Simulation summary

freestanding (100)-oriented HfO2 thin film 4 cation layers thick, cut from the ferroelectric orthorhombic Pca2_1 phase, polar axis c, bare; HSE06 on r2SCAN+rVV10 geometries (remark: not checked against measurements; the k-mesh can miss a band edge); average ionization potential of the two surfaces 8.38 eV; electron affinity χ (two-surface average) 2.90 eV; calculated band gap (counting any surface states) 5.48 eV